Simulation summary

Calculations on magnesium-site gold (site 4 of 5) in GaIn₃Mg₁₂ (P4/mmm) (on 1 of 48 sublattice sites) with rev-vdW-DF2 (remark: doubtful: it includes the strain energy of another functional's geometry) yield an energy of substitution of -0.81 eV.
Calculations on tungsten-site titanium in WTa₂N₃ (P3) (on 1 of 6 sublattice sites) with optB88-vdW (remark: doubtful: it includes the strain energy of another functional's geometry) yield an energy of substitution of -4.41 eV.
With PBEsol, we obtain for silicon-site gold in Ir₂Si (Pnma) (on 1 of 8 sublattice sites) an energy of substitution of 3.80 eV.
Calculations on Ca substituting for Mg in MgNiAu6 (P4/mmm) (1 in 4) with PBEsol yield an energy of substitution of -0.05 eV.
Calculations on tantalum-site ruthenium in TaBiBa₂O₆ (R-3) (on 1 of 4 sublattice sites) with r2SCAN+D3(BJ) yield an energy of substitution of 7.23 eV.
Calculations on scandium-site lutetium (next to 2 In and 10 Sc) in InSc₇ (Fm-3m) (on 1 of 28 sublattice sites) with PBEsol yield an energy of substitution of 0.06 eV.
Calculations on tellurium-site phosphorus (site 2 of 7) in Pd₃HfTe₇Se (P3m1) (on 1 of 21 sublattice sites) with r2SCAN+rVV10 yield an energy of substitution of 0.81 eV.
Calculations on Cu substituting for Pd (4-fold site) in Sr2Pd3ZnSi4 (C222) (1 in 9) with r2SCAN+rVV10 (remark: doubtful: it includes the strain energy of another functional's geometry) yield an energy of substitution of 1.00 eV.